DFT results

Compound, System, Method, Remark, Reverse barrier [eV]
near-interface Ge dangling bond with three Ge back-bonds at SiO₂/Ge(001), "1.1 Å into the Ge from interface 2, total charge 0, reaction: Ge• + H2 → Ge-H + H", RPBE, "one path at one site in one model; the end was held apart, and is no minimum; a doubtful saddle; no saddle lies above both ends; not checked against measurements", 0.00